Task: estimate the r²SCAN+rVV10 result for trichloro(propyl)silane adsorbed on bare TiN(100) surface (surface cell area 1.16 nm²).
Answer: shortest distance from the molecule's Si to the surface's N 1.72 angstrom, shortest distance from the molecule's Cl to the surface's Ti 2.50 angstrom, largest Si-Cl bond stretch on adsorption 17 % and total Bader charge of the adsorbed molecule -0.04 e